First-principles data

## 2H-CuGaO2 in P63/mmc
PBEsol results
energy per atom referenced to the orthorhombic Cmmm polymorph (form 1): -249.6 meV per atom